Simulation summary

CoWHfSi$_2$ (I-4m2, #119), +3% biaxial strain in the (001) plane
functional: DFT-PBEsol
cell parameter a: 3.838 Å
lattice constant c: 10.26 Å
crystal density: 10.49 g cm⁻³
avg. NN distance r$_{NN}$: 2.455 Å
min. W–1NN distance: 2.392 Å
longest W bond length in the first coordination shell: 2.714 Å

high quartz (SiO$_2$), -3% uniaxial strain along [1-100]
functional: DFT-PBEsol
cell parameter a: 4.977 Å
lattice constant c: 5.652 Å
crystal density: 2.427 g cm⁻³
avg. NN distance r$_{NN}$: 1.613 Å
min. O–1NN distance: 1.612 Å
longest O bond length in the first coordination shell: 1.617 Å
experimental value: unstrained SiO2 (β-quartz, P6222): a = 5.01, c = 5.446 Å, density 2.53 g/cm³

Ta2VC3 (C2/m), Immm order
functional: DFT-r2SCAN
cell parameter a: 5.371 Å
lattice constant b: 9.288 Å
lattice constant c: 3.101 Å
crystal density: 11.80 g cm⁻³
avg. NN distance r$_{NN}$: 2.171 Å

ReTiS$_2$Se$_2$ (P-6m2, #187), -2.25% biaxial strain in the (0001) plane
functional: PBE+D3(BJ)
cell parameter a: 3.235 Å
lattice constant c: 11.83 Å
crystal density: 7.067 g cm⁻³
avg. NN distance r$_{NN}$: 2.464 Å
min. Re–1NN distance: 2.523 Å
longest Re bond length in the first coordination shell: 2.523 Å

ReCr$_2$AgO$_8$ (I-4, #82)
functional: PBE+U
cell parameter a: 5.018 Å
lattice constant c: 11.95 Å

niggliite (SnPt)
functional: DFT-r2SCAN
cell parameter a: 4.141 Å
lattice constant c: 5.481 Å
crystal density: 12.80 g cm⁻³
avg. NN distance r$_{NN}$: 2.748 Å
experimental value: a = 4.11, c = 5.44 Å (NiAs type (B8)), density 13.18 g/cm³ (niggliite, nickeline group)

Re$_4$KRbAs$_4$ (C2/m, #12), +1% biaxial strain in the (010) plane
functional: DFT (LDA)
cell parameter a: 15.25 Å
lattice constant b: 3.924 Å
lattice constant c: 7.361 Å
crystal density: 9.016 g cm⁻³
avg. NN distance r$_{NN}$: 2.664 Å
min. Re–1NN distance: 2.477 Å

B2 HgCa
functional: DFT-PBE
cell parameter a: 3.802 Å
crystal density: 7.271 g cm⁻³
avg. NN distance r$_{NN}$: 3.293 Å
experimental value: a = 3.759 Å (CsCl type)

AlGa$_5$N$_6$ (P3m1, #156), +0.8% biaxial strain in the (0001) plane
functional: DFT-PBEsol
cell parameter a: 3.195 Å
lattice constant c: 15.40 Å
crystal density: 5.605 g cm⁻³
avg. NN distance r$_{NN}$: 1.939 Å
min. N–1NN distance: 1.898 Å
longest N bond length in the first coordination shell: 1.960 Å

W3MoB8 (P3m1), +1.6% uniaxial strain along [0001]
functional: DFT-PBE
cell parameter a: 3.007 Å
lattice constant c: 14.27 Å
crystal density: 10.90 g cm⁻³
avg. NN distance r$_{NN}$: 1.941 Å
min. W–1NN distance: 2.232 Å
longest W bond length in the first coordination shell: 2.399 Å

Ga3AlIn2N6 (P31m), -1.5% uniaxial strain along [1-100]
functional: DFT-r2SCAN
cell parameter a: 5.643 Å
lattice constant c: 5.345 Å
crystal density: 6.134 g cm⁻³
avg. NN distance r$_{NN}$: 1.944 Å
min. Ga–1NN distance: 1.937 Å
longest Ga bond length in the first coordination shell: 2.005 Å

V$_4$P$_2$O (P-6m2, #187)
functional: DFT-PBEsol
cell parameter a: 3.494 Å
lattice constant c: 8.378 Å
crystal density: 5.280 g cm⁻³
avg. NN distance r$_{NN}$: 2.083 Å
min. P–1NN distance: 2.234 Å
longest P bond length in the first coordination shell: 2.850 Å